At the transition-state theory on optB88-vdW//r2SCAN+rVV10 level, the reaction [C6H4N3]* + Ru(tmm)(CO)3 → [C6H4N3]Ru(tmm)(CO)2* + CO (Ru(tmm)(CO)3 = tricarbonyl(trimethylenemethane)ruthenium) at a full inhibitor layer of benzotriazole (bound by benzotriazole → C6H4N3* + ½ H2; 4.7 per nm²) on bare Cu(111) (1.48 nm² cell, gas at 10 Pa) (remark: not checked against measurements; from a constrained structure, not a true saddle; with estimated vibrations) shows a log10 of the first-order rate constant for reaction of the adsorbed species, in s⁻¹, at 250 °C of -26.2.

At the transition-state theory on rev-vdW-DF2//r2SCAN+rVV10 level, the reaction O-H* + Hf(MeCp)2Me(OMe) → O-Hf(MeCp)2(OMe)* + CH4 (Hf(MeCp)2Me(OMe) = methoxo(methyl)bis(methylcyclopentadienyl)hafnium) on Si(100)-(2×1) surface with one OH and one H per dimer and all OH groups aligned on one side of the row (1.18 nm² supercell, gas pressure 10 Pa) (remark: this method missed its lab check on sticking probabilities; with estimated vibrations) shows a log10 of the first-order rate constant for reaction of the adsorbed species, in s⁻¹, at 250 °C of 5.1.

According to transition-state theory on optB88-vdW//r2SCAN+rVV10, the reaction MoCp2H2 → MoH(C5H5)2* + H* (MoCp2H2 = bis(cyclopentadienyl)dihydridomolybdenum) at a full inhibitor layer of butanethiol (bound by BuSH → C4H9S* + ½ H2; 6.1 per nm²) on clean tungsten (110) surface (1.48 nm² supercell, gas pressure 10 Pa) (remark: not checked against measurements; from a constrained structure, not a true saddle; other bonds change too; the inhibitors move aside, over an unknown barrier; with estimated vibrations) has a log10 of the first-order rate constant for reaction of the adsorbed species, in s⁻¹, at 250 °C of -62.2.

According to transition-state theory on HSE06-D3(BJ)//r2SCAN+rVV10, the reaction MoOF3* + H2 → MoHF3(OH)* on model native oxide of copper, Cu2O(100) with 5.6 bridging OH per nm², holding the surface product of O-H* + MoOF4 → O-MoOF3* + HF (1.43 nm² supercell, gas pressure 10 Pa) (remark: not checked against measurements; its electronic state is in doubt; the precursor's own reaction is doubtful; with estimated vibrations) has a log10 of the first-order rate constant for reaction of the adsorbed species, in s⁻¹, at 250 °C of -5.8.

At the transition-state theory on rev-vdW-DF2//r2SCAN+rVV10 level, the reaction Ru(tmm)(CO)3 → Ru(tmm)(CO)2* + CO* (Ru(tmm)(CO)3 = tricarbonyl(trimethylenemethane)ruthenium) at a full inhibitor layer of (3-aminopropyl)triethoxysilane (bound by APTES → SiC9H22NO3* + ½ H2; 1.3 per nm²) on bare Ru(0001) (1.57 nm² cell, gas at 10 Pa) (remark: not checked against measurements; from a constrained structure, not a true saddle; the inhibitors move aside, over an unknown barrier; the rate leaves out the wait in a deeper state, so may be far too fast; the top may be a constrained point on the way into the layer; with estimated vibrations) shows a log10 of the first-order rate constant for reaction of the adsorbed species, in s⁻¹, at 250 °C of 7.2.

At the transition-state theory on rev-vdW-DF2//r2SCAN+rVV10 level, the reaction Si-H* + B2H6 → Si-B2H5* + H2 on Si0.5Ge0.5(100)-2×1 surface with one hydrogen atom bonded to each end of every dimer (1.22 nm² supercell, gas pressure 10 Pa) (remark: this method missed its lab check on sticking probabilities; an approximate top, which may be no true saddle; one random arrangement of the alloy; with estimated vibrations) shows a log10 of the first-order rate constant for reaction of the adsorbed species, in s⁻¹, at 250 °C of -3.0.

At the transition-state theory on rev-vdW-DF2//r2SCAN+rVV10 level, the reaction MoOCl4 → MoOCl4* (with its Mo=O added across a bond of the surface's Si, which opens) on amorphous SiO2 slab terminated by 4.1 F per nm² (1.45 nm² supercell, gas pressure 10 Pa) (remark: this method missed its lab check on sticking probabilities; a higher saddle may lie on the way; one patch of a glass that a learned potential made; the slab has a lower form; with estimated vibrations) shows a log10 of the first-order rate constant for reaction of the adsorbed species, in s⁻¹, at 250 °C of 0.1.

According to transition-state theory on HSE06-D3(BJ)//r2SCAN+rVV10, the reaction C6H11O* + H2 → C6H12O + H* at a full inhibitor layer of 3-hexyne (bound by hexyne + H* → C6H11*; 2.7 per nm²) on amorphous MoO3 with an OH density of 4.1 nm⁻², as a model of native Mo oxide (1.46 nm² supercell, gas pressure 10 Pa) (remark: r2SCAN+rVV10 missed its lab check on layers' densities and losses; one patch of a glass that a learned potential made; with estimated vibrations) has a log10 of the first-order rate constant for reaction of the adsorbed species, in s⁻¹, at 250 °C of -10.6.

According to transition-state theory on optB88-vdW//r2SCAN+rVV10, the reaction O-H* + Hf(NMe2)4 → O-Hf(NMe2)3* + HNMe2 (Hf(NMe2)4 = tetrakis(dimethylamido)hafnium) at a full inhibitor layer of dichlorodimethylsilane (bound by SiMe2Cl2 + H* → SiC2H6Cl* + HCl; 3.3 per nm²) on amorphous HfO2 with 6.7 OH per nm² (1.19 nm² cell, gas at 10 Pa) (remark: not checked against measurements; one patch of a glass that a learned potential made; with estimated vibrations) has a log10 of the first-order rate constant for reaction of the adsorbed species, in s⁻¹, at 250 °C of -11.6.

According to transition-state theory on ωB97M-V//r2SCAN+rVV10, the reaction O-H* + AlMe2(OiPr) → O-AlMe2* + iPrOH (AlMe2(OiPr) = isopropoxodimethylaluminium) at a full inhibitor layer of aniline (bound by aniline + OH* → C6H6N* + H2O; 4.5 per nm²), less one molecule per cell, on a-Al2O3 with a surface OH coverage of 7.2 per nm² (1.11 nm² supercell, gas pressure 10 Pa) (remark: not checked against measurements; from a constrained structure, not a true saddle; one patch of a glass that a learned potential made; the slab has a lower form; the top may be a constrained point on the way into the layer; with estimated vibrations) has a log10 of the first-order rate constant for reaction of the adsorbed species, in s⁻¹, at 250 °C of 2.3.

At the transition-state theory on optB88-vdW//r2SCAN+rVV10 level, the reaction MoF6 → MoF5* + F* (opening one of the surface's Si-N bonds) on β-Si3N4(0001) with 6.0 Si-H and 6.0 NH per nm² (1.50 nm² cell, gas at 10 Pa) (remark: r2SCAN+rVV10 missed its lab check on sticking probabilities; includes a rearrangement of the surface; the adsorbed molecule has a nearly broken bond; the path was followed in a higher electronic state; with estimated vibrations) shows a log10 of the first-order rate constant for reaction of the adsorbed species, in s⁻¹, at 250 °C of -15.0.

At the transition-state theory on rev-vdW-DF2//r2SCAN+rVV10 level, the reaction Mo(cht)(CO)3 → Mo(cht)(CO)2* + CO* (Mo(cht)(CO)3 = tricarbonyl(cycloheptatriene)molybdenum) at a full inhibitor layer of pyridine (bound by pyridine → C5H4N* + ½ H2; 4.5 per nm²) on bare TiN(100) (1.78 nm² cell, gas at 10 Pa) (remark: not checked against measurements; from a constrained structure, not a true saddle; its electronic state is in doubt; with estimated vibrations) shows a log10 of the first-order rate constant for reaction of the adsorbed species, in s⁻¹, at 250 °C of -56.3.